At the r²SCAN+rVV10 with HSE06 band edges level, interstitial F in BiF5 (I4/m) (in equilibrium with the phases into which the crystal would decompose) shows a formation energy with Fermi level in mid gap of 1.32 eV.

At the r²SCAN+rVV10 with HSE06 band edges level, N(S) in lanthanum sesquisulfide (Pnma, no. 62) (4c site (0.15, 0.25, 0.78), most favorable growth conditions for this defect) shows a formation energy with Fermi level in mid gap of 1.97 eV.

According to r²SCAN with HSE06 band edges, Pb vacancy in Pb3O4 (P42/mbc) (site 8h at 0.15 0.16 0, in equilibrium with the phases into which the crystal would decompose) has a formation energy with Fermi level in mid gap of 2.78 eV.

At the r²SCAN with HSE06 band edges level, H(i) in TaZn2N3 (Cmc2_1, no. 36) (growth conditions most conducive to defect formation) shows a formation energy with Fermi level in mid gap of 1.00 eV.

According to r²SCAN with HSE06 band edges, Ga on C's site in Si2(CN2)N2 (Aea2) (in equilibrium with the phases into which the crystal would decompose) (remark: further charges may be stable) has a formation energy with Fermi level in mid gap of 3.92 eV.

According to r²SCAN with HSE06 band edges, As(Ge) in KTP-type potassium germanyl phosphate (Wyckoff site 4a, (x, y, z) = (0.25, 0.75, 0.81), atomic chemical potentials minimizing the defect formation energy) (remark: further charges may be stable) has a formation energy with Fermi level in mid gap of 0.41 eV.

According to r²SCAN+rVV10 with HSE06 band edges, Sb(Se) in Ga2TeSe4 (I4/m, no. 87) (growth conditions most conducive to defect formation) has a formation energy with Fermi level in mid gap of 1.72 eV.

At the r²SCAN with HSE06 band edges level, V(S) in Au3SbS3 (R3c, no. 161) (growth conditions most conducive to defect formation) (remark: further charges may be stable) shows a formation energy with Fermi level in mid gap of 1.46 eV.

At the r²SCAN with HSE06 band edges level, interstitial H in BaAg2O2 (I41/amd) (in equilibrium with the phases into which the crystal would decompose) (remark: further charges may be stable) shows a formation energy with Fermi level in mid gap of 1.67 eV.

At the r²SCAN+rVV10 with HSE06 band edges level, Se(Ge) in Ge8Se7S (P-1, no. 2) (Wyckoff 2i, x = 0.35, y = 0.46, z = 0.12, growth conditions giving the defect its lowest formation energy) (remark: further charges may be stable) shows a formation energy with Fermi level in mid gap of 1.91 eV.

At the r²SCAN+rVV10 with HSE06 band edges level, Al(Ti) in 1T-titanium disulfide (growth conditions most conducive to defect formation) (remark: further charges may be stable) shows a formation energy with Fermi level in mid gap of 0.58 eV.

According to r²SCAN with HSE06 band edges, V(Zr) in Ag2ZrSe2O6F2 (Cmce, no. 64) (μi fixed by the host's decomposition phases) (remark: further charges may be stable) has a formation energy with Fermi level in mid gap of 2.49 eV.

At the r²SCAN with HSE06 band edges level, La(Ca) in Nb2Ca4O9 (P2_1/c, no. 14) (Wyck. 4e, frac. coords 0.29 0.5 0.77, defect's lowest-energy growth limit) (remark: further charges may be stable) shows a formation energy with Fermi level in mid gap of -1.53 eV.

At the r²SCAN with HSE06 band edges level, Sb(Si) in sodium silicide (C2/c, no. 15) (8f (0.06, 0.2, 0.69), growth conditions giving the lowest defect formation energy) shows a formation energy with Fermi level in mid gap of 1.67 eV.

According to r²SCAN with HSE06 band edges, Sr(Ag) in AlZn2AgS4 (I-42m, no. 121) (growth conditions most conducive to defect formation) has a formation energy with Fermi level in mid gap of 1.96 eV.

At the r²SCAN with HSE06 band edges level, Ge(Y) in pyrochlore yttrium pyrogermanate (growth conditions most conducive to defect formation) shows a formation energy with Fermi level in mid gap of 0.76 eV.

According to r²SCAN with HSE06 band edges, Si(B) in chalcopyrite CuBSe2 (I-42d, no. 122) (growth conditions most conducive to defect formation) has a formation energy with Fermi level in mid gap of 1.75 eV.

According to r²SCAN with HSE06 band edges, Cl(O) in Li4SeO5 (C2/c, no. 15) (8f (0.18, 0.33, 0.66), growth conditions giving the lowest defect formation energy) has a formation energy with Fermi level in mid gap of 2.65 eV.

At the r²SCAN with HSE06 band edges level, F(O) in bismuth selenite (P2_1/c, no. 14) (Wyck. 4e, frac. coords 0.06 0.05 0.43, defect's lowest-energy growth limit) shows a formation energy with Fermi level in mid gap of 0.93 eV.

According to r²SCAN with HSE06 band edges, V(Sn) in Sn7Ti3O20 (Cmmm, no. 65) (4l site at (0, 0.5, 0.1), under the defect's most favorable growth conditions) has a formation energy with Fermi level in mid gap of 5.38 eV.

According to r²SCAN with HSE06 band edges, N(S) in zinc-blende magnesium sulfide (growth conditions most conducive to defect formation) (remark: further charges may be stable) has a formation energy with Fermi level in mid gap of 1.70 eV.

At the r²SCAN with HSE06 band edges level, interstitial O in epsilon-Ag2V4O11 (C2/m) (in equilibrium with the phases into which the crystal would decompose) (remark: further charges may be stable) shows a formation energy with Fermi level in mid gap of 1.90 eV.

At the r²SCAN with HSE06 band edges level, Mg(i) in Mg3Ba2F10 (C2/m, no. 12) (growth conditions most conducive to defect formation) (remark: further charges may be stable) shows a formation energy with Fermi level in mid gap of -2.10 eV.

At the r²SCAN+rVV10 with HSE06 band edges level, V(Bi) in bismuth thiophosphate (Ibca, no. 73) (Wyck. 8e, frac. coords 0 0.25 0.36, defect's lowest-energy growth limit) (remark: further charges may be stable) shows a formation energy with Fermi level in mid gap of 1.25 eV.

At the r²SCAN with HSE06 band edges level, Al(Sn) in SnBe2SiAs4 (I-4, no. 82) (growth conditions most conducive to defect formation) shows a formation energy with Fermi level in mid gap of -0.15 eV.

According to r²SCAN with HSE06 band edges, Al(Mg) in Al14Mg3O24 (Cm, no. 8) (Wyckoff site 2a, (x, y, z) = (0.17, 0, 0.42), atomic chemical potentials minimizing the defect formation energy) (remark: further charges may be stable) has a formation energy with Fermi level in mid gap of -1.45 eV.

At the r²SCAN with HSE06 band edges level, interstitial H in AgAl3As2Se2 (P-4m2) (in the growth that favours it most) shows a formation energy with Fermi level in mid gap of 1.82 eV.

According to r²SCAN+rVV10 with HSE06 band edges, La(Ca) in NaCl-type calcium selenide (growth conditions most conducive to defect formation) has a formation energy with Fermi level in mid gap of -0.62 eV.

At the r²SCAN with HSE06 band edges level, F(i) in germanium (growth conditions most conducive to defect formation) (remark: further charges may be stable) shows a formation energy with Fermi level in mid gap of 1.20 eV.

According to r²SCAN with HSE06 band edges, C on N's site in Ca3B2N4 (Pnnm) (site 4g at 0.08 0.75 0, in the growth that favours it most) has a formation energy with Fermi level in mid gap of 1.60 eV.

At the r²SCAN+rVV10 with HSE06 band edges level, Sr(Ac) in actinium chloride (P6_3/m, no. 176) (growth conditions most conducive to defect formation) (remark: further charges may be stable) shows a formation energy with Fermi level in mid gap of -0.27 eV.

According to r²SCAN+rVV10 with HSE06 band edges, Se on Te's site in Cu3Ga3Te4Se2 (C2) (site 4c at 0.08 0.75 0.09, in the growth that favours it most) has a formation energy with Fermi level in mid gap of -0.01 eV.